Computed values

| Crystal | Case | Theory | Remark | ΔEB(O 1s, initial state) with respect to the pristine-film O average [eV] | Initial-state O 1s core-level binding energy shift relative to the same atom in the defect-free structure [eV] |
|---|---|---|---|---|---|
| amorphous InGaZnO4 generated with a cooling rate of 3 K/ps | O atom (bonded to 2 In and 1 Ga; 3.15 Å from the defect) at an O vacancy (charge +2; the missing O was bonded to 3 Ga; nearest metals Ga at 1.6 Å, Ga at 2.1 Å, Ga at 2.7 Å, Ga at 2.7 Å and In at 3.2 Å) | DFT-r2SCAN | not checked against measurements; a learned potential made the glass; includes a lasting rearrangement of the glass; without the cell's charged background, about 0.2 eV higher per unit of positive charge; with the core hole its sign may differ | -0.82 | 0.04 |